First-principles data

zincblende BN, As(N), N_defect = 1e20 cm^-3, charge state +2, free-carrier scattering omitted by r2SCAN + T-matrix and Boltzmann transport (remark: this method missed its lab check on dopants that give free carriers; rough, as its electronic state depends on the k-points; the force constants are rough) -> mean phonon-defect scattering rate from the mass change alone (3 THz) 0.65 ns⁻¹, mean phonon-defect scattering rate from the mass change alone (4 THz) 2.5 ns⁻¹, mean phonon-defect scattering rate from the mass change alone (6 THz) 26 ns⁻¹, mean phonon-defect scattering rate from the mass change alone (8 THz) 280 ns⁻¹, mean phonon-defect scattering rate from the mass change alone (12 THz) 140 ns⁻¹, mean phonon-defect scattering rate from the mass change alone (16 THz) 71 ns⁻¹
2L α-In2Se3 (tetrahedral sides inward, AcBbA/BcCaB → AcBbA/CaAbC sliding), stacking sequence read from the bottom up, capital letters denote anions by optB86b-vdW (remark: not checked against measurements; a layer's own planes slip at some shifts, so it may keep its form only by symmetry; sensitive to the choice of valence shells; a change to the β form may be easier than sliding) -> sliding barrier 20.89 meV per unit cell, sliding barrier per area 1.473 meV/Å²
Al(110) + 4.4 I/nm² (adsorbed on the bare surface), removal of one surface atom as Al(g), 0.90 nm² slab cell by r2SCAN+rVV10 (remark: not checked against measurements; an upper bound) -> removal energy (at the easiest site found, with any ligands taken from the surface) 4.00 eV
gas-phase dissociative electron attachment e⁻ + InCl2(NMe3) → InCl(NMe3) + Cl⁻ by r2SCAN-D4//ωB97X-D3(BJ) (remark: not checked against measurements) -> thermochemical threshold energy at 0 K -1.00 eV
amorphous HfF4 model, reaction HfCl3* + F* → Hf vacancy + HfFCl3(g) at a top Hf atom (originally bonded to 6 F), 1.39 nm² slab cell by ωB97M-V//r2SCAN+rVV10 (remark: not checked against measurements; a state may be metastable; one site of one small amorphous model) -> desorption energy of the etch product 2.78 eV
Ni_3 cluster adsorbed on Mo(110), most stable structure located, not reacted with the substrate by r2SCAN+rVV10 (remark: this method missed its lab check) -> binding energy per atom against isolated adatoms (positive if bound) 0.21 eV, energy to detach one atom as an isolated adatom 0.36 eV, energy per atom relative to the bulk metal 0.15 eV, binding energy per atom against free atoms (positive if bound) 4.70 eV
gas-phase reaction CuO → Cu + O by a collision-limit estimate on r2SCAN-D4//PBE0-D3(BJ) with Lindemann falloff (remark: not checked against measurements) -> log10 of an upper bound on the rate constant in s⁻¹ (300 °C, in 100 Pa of N2) -21.8
adsorbed SiH3N(CH3)2 on the Mo–Si-terminated t-MoSi2(110) surface (t = tetragonal) by optB88-vdW//rev-vdW-DF2 (remark: the same calculation in rev-vdW-DF2 missed its lab check on binding energies; some starts fell apart, so it may be short-lived) -> harmonic free energy of adsorption at 10 Pa (200 °C) -0.34 eV, harmonic free energy of adsorption at 10 Pa (300 °C) -0.05 eV, harmonic free energy of adsorption at 10 Pa (400 °C) 0.23 eV
gas-phase reaction TiCl3(NEt2) → TiCl3(NHEt) + C2H4 by ωB97M-V//PBE0-D3(BJ) (remark: not checked against measurements) -> reaction enthalpy at 298 K 86.2 kJ/mol, Gibbs energy of reaction at 298 K and 1 bar 36 kJ/mol, Gibbs energy of reaction at 500 K and 1 bar 0.0 kJ/mol, Gibbs energy of reaction at 700 K and 1 bar -35 kJ/mol
LaNi5P3 in Cmcm, relaxed using the r2SCAN functional, a the shortest axis and b the longest by HSE06 + Boltzmann transport with a constant mean free path (remark: not checked against measurements) -> transverse orbital magnetoresistance Δρ/ρ (averaged over three axes, with field times mean free path at 100 T nm) 1.8 %, transverse orbital magnetoresistance Δρ/ρ (averaged over three axes, with field times mean free path at 1000 T nm) 39 %, longitudinal orbital magnetoresistance Δρ/ρ (averaged over three axes, with field times mean free path at 100 T nm) 0.66 %, longitudinal orbital magnetoresistance Δρ/ρ (averaged over three axes, with field times mean free path at 1000 T nm) 12 %
Si3Ge:Sb (P-4m2, [Sb] = 3.8×10²⁰ cm⁻³, 3.12% of Ge sites), ordered alloy phase, periodic dopants in the neutral charge state, undoped r2SCAN lattice vectors, spin-orbit effects omitted by HSE06 on r2SCAN geometries (remark: this method missed its lab check; the sampled k-points may miss some valleys) -> Fermi level above the valence band edge 1.149 eV, optical effective mass of the electrons 0.415 m_e, unscreened plasma energy 1.12 eV
one Ru atom on free-standing pristine monolayer 1H-WSe2, at 2% biaxial tension by HSE06+rVV10 on r2SCAN+rVV10 geometries (remark: not checked against measurements) -> barrier to pass through the sheet from its deepest site 0.59 eV
SiF4 on Co/Si-terminated CoSi(100) by detailed balance with unit sticking on optB88-vdW//rev-vdW-DF2 (remark: the same calculation in rev-vdW-DF2 missed its lab check on binding energies) -> log10 of the desorption rate constant in s⁻¹ (200 °C) 12.0, log10 of the desorption rate constant in s⁻¹ (300 °C) 12.4, log10 of the desorption rate constant in s⁻¹ (400 °C) 12.6
amorphous SiO2 with 4.1 OH per nm², reaction O-H* + hexyne → O-(hexyne·H)* (hexyne = 3-hexyne), 1.45 nm² cell by optB88-vdW//r2SCAN+rVV10 (remark: not checked against measurements; one patch of a glass that a learned potential made; the slab has a lower form) -> reaction energy (from the separated reactants to the adsorbed products, with the surface annealed) -1.63 eV
amorphous multicomponent oxide with In, Ga and Zn cations in a mole ratio of 3:1:2, O atom (bonded to 2 In and 2 Zn; 3.67 Å from the defect) at an O vacancy (charge 0; the missing O was bonded to 2 In and 2 Zn; nearest metals Zn at 1.7 Å, In at 2.0 Å, Zn at 2.3 Å, In at 2.5 Å and In at 3.2 Å) by r²SCAN (remark: not checked against measurements; a learned potential made the glass; it may ionize in a larger cell; with the core hole its sign may differ) -> initial-state O 1s binding-energy shift (relative to its element's mean in the defect-free film) 0.42 eV, initial-state O 1s binding-energy shift (relative to the same atom without the defect) -0.10 eV
reactant complex of the gas-phase oxidative addition Rh(acac)(cod) + HI → RhH(acac)(cod)I, singlet; acac: acetylacetonate, cod: 1,5-cyclooctadiene by r2SCAN-D4//ωB97X-D3(BJ) (remark: not checked against measurements) -> enthalpy at 298 K relative to the separated reactants -55.0 kJ/mol
CdTe in F-43m, Sb_Te at the (111) CTB, rotation twin, q = -1 by r²SCAN -> Bader charge of Sb (on the site nearest the fault plane) -0.48 e, distance from Sb to its nearest atom (on the site nearest the fault plane) 2.73 Å, Bader charge of Sb (far from the fault) -0.48 e, distance from Sb to its nearest atom (far from the fault) 2.73 Å
aqueous cleavage of the Si-O bond of Si(OSi(OH)3)(OH)2-OSi(OH)3 (a cluster model of SiO2) by HF with H3O⁺, associative mechanism, 3 additional explicit waters, preformed etchant complex at 1 mol/L by PBE0-D3(BJ)/SMD//B3LYP-D4 (remark: this method missed its lab check) -> Gibbs energy of the product complex relative to the separated reactants (25 °C) -1.7 kJ/mol
a Si dangling bond (backed by three N) near the interface of Si3N4 on the polar faces of GaN, 5.1 Å into the amorphous Si3N4 from interface 2, the N face, (000-1), of GaN against Si3N4, total charge 0, reaction: Si-H → bare Si + H on a nearby anion by r²SCAN (remark: one path at one site in one model; not checked against measurements) -> forward barrier 2.04 eV, reverse barrier 0.59 eV, reaction energy (final less initial state) 1.45 eV
bare W(110) surface, tricarbonyl(cycloheptatriene)molybdenum adsorbed on a full inhibitor layer of trimethoxy(propyl)silane (bound by Si(nPr)(OMe)3 → SiC5H13O2* + CH2O* + ½ H2; 2.0 per nm²), less one molecule per cell,, in-plane cell area 1.48 nm² by transition-state theory on r2SCAN+rVV10 (remark: not checked against measurements; the adsorbed molecule has taken so much charge that it has all but reacted; the reference layer relaxed to a lower form; with estimated vibrations) -> Arrhenius activation energy of molecular desorption (250 °C) 5.88 eV, log10 of the prefactor of molecular desorption in s⁻¹ (250 °C) 21.6, log10 of the rate constant of molecular desorption in s⁻¹ (150 °C) -48.4, log10 of the rate constant of molecular desorption in s⁻¹ (250 °C) -35.0, log10 of the rate constant of molecular desorption in s⁻¹ (350 °C) -25.9
a free-standing (-101) film of 8 cation layers cut from monoclinic (P21/c) Hf0.5Zr0.5O2, Hf and Zr in alternate planes, at -3% biaxial strain, bare by r2SCAN+rVV10 (remark: not checked against measurements) -> mean bond length in cation layer 1 (counted from the surface, mean of both faces) 2.076 Å, mean bond length in cation layer 2 (counted from the surface, mean of both faces) 2.123 Å, mean bond length in cation layer 3 (counted from the surface, mean of both faces) 2.122 Å, mean bond length in cation layer 4 (counted from the surface, mean of both faces) 2.119 Å
B4 GaN with 8.33% As occupancy of the anion site, Ga48N44As4 cell at zero stress, uniform ferroelectric switching through the h-BN-like structure by PBEsol (remark: not checked against measurements) -> switching barrier 508.1 meV per formula unit, energy of the reversed state relative to the start, with the dopants left in place 0.0 meV per formula unit, spontaneous polarization (half the charge switched along c) 127.3 μC/cm²
TiN(111) slab capped by a complete O plane in place of the next N plane, with one O–H bond per three capping O atoms, N atom (in F2N; bonded to 2 F, and to Ti of the surface) of reacted NF3 (split into F2N (on Ti) and F (on Ti)), adsorbed at an areal density of 1.08/nm² by r2SCAN on r2SCAN+rVV10 geometries (remark: an idealized termination; other products may be lower) -> Bader charge of N (ground state) 0.17 e, Bader charge of N (with the core hole, counting its charge) -0.05 e, adsorbate's gain of Bader electrons with the core hole (which overstates the charge transfer) 0.97
the reaction cyclo[CCCH2CH2CCHCH2CH]* → cyclo[CCCH2CH2CCCH2CH]* + H* on Ir(111) by r2SCAN+rVV10//rev-vdW-DF2 (remark: not checked against measurements) -> reaction energy (each species adsorbed separately) -0.18 eV
A15 Mo3Ge in Pm-3n, r2SCAN structure by r²SCAN -> mean Fermi velocity 6.46 ×10⁵ m/s
BH2Cl adsorbed on the Rh (211) facet by detailed balance with unit sticking on r2SCAN+rVV10//rev-vdW-DF2 (remark: the same calculation in rev-vdW-DF2 missed its lab check on binding energies; the slab's lower magnetic state isn't used) -> log10 of the desorption rate constant in s⁻¹ (200 °C) -14.1, log10 of the desorption rate constant in s⁻¹ (300 °C) -8.7, log10 of the desorption rate constant in s⁻¹ (400 °C) -5.0
dissociative ionization of gaseous InH(OH2) into In(OH2) + H⁺ + 2 e⁻ by electron impact by PBE0-D3(BJ)//ωB97X-D3(BJ) (remark: not checked against measurements) -> thermochemical threshold energy at 0 K 16.14 eV
AlN2Ti in I41/amd, Na hopping between interstitial positions, chemically ordered alloy by RPBE on r2SCAN geometries (remark: not checked against measurements; a lower, disordered structure isn't counted) -> migration barrier (along [001]) 1.27 eV, migration barrier (in all three dimensions) 1.27 eV, solution energy at the highest saddle (against bulk Na) 10.26 eV, energy of the true interstitial above the lowest form, where it takes a host atom's site 1.11 eV, migration barrier as a true interstitial, never resting on a host atom's site 0.16 eV
amorphous Al2O3 with 7.2 OH per nm², reaction C2H5S* + H* → EtSH at a full inhibitor layer of ethanethiol (bound by EtSH + OH* → C2H5S* + H2O; 4.5 per nm²), 1.11 nm² cell by r2SCAN+rVV10 (remark: this method missed its lab check on layers' densities and losses; an unconfirmed saddle; one patch of a glass that a learned potential made; the slab has a lower form) -> activation barrier 0.85 eV
zincblende SZn, Sn(Zn), spin magnetic moments of 0 and 1 μB in charge states +2 and +1, respectively by r²SCAN (remark: such values missed their lab check) -> emission width at 0 K (electron capture at charge +2) 0.36 eV, emission width at 0 K (hole capture at charge +1) 0.32 eV
Ta((CH3)3CN)(N(CH3)2)3 + CH3OH → Ta((CH3)3CNH)(N(CH3)2)3(CH3O) (addition, gas phase) by transition-state theory with Eckart tunneling on PBE0-D3(BJ)//ωB97X-D3(BJ) (remark: not checked against measurements; may be far slower at low pressure) -> log10 of the rate constant in cm³ molecule⁻¹ s⁻¹ (100 °C, high-pressure limit) -15.2, log10 of the rate constant in cm³ molecule⁻¹ s⁻¹ (200 °C, high-pressure limit) -15.1, log10 of the rate constant in cm³ molecule⁻¹ s⁻¹ (300 °C, high-pressure limit) -14.9, log10 of the rate constant in cm³ molecule⁻¹ s⁻¹ (400 °C, high-pressure limit) -14.8
silver substituted for nickel at the (110) twin boundary in MnP-structured NiSi, one solute per 0.68 nm² of boundary area by r²SCAN (remark: not checked against measurements; the fracture surfaces are metastable) -> Rice-Wang change in the work of separation per solute atom (negative if embrittling) (solute at its most stable site on either fracture surface) -1.53 eV, change in the work of separation per area (solute at its most stable site on either fracture surface) -0.36 J/m², free-surface segregation energy from a substitutional site in bulk NiSi (negative if bound) (solute at its most stable site on either fracture surface) -1.93 eV